According to DFT-PBEsol, DyNi4Sn in Cmmm has a ΔEf of -0.40 eV per atom.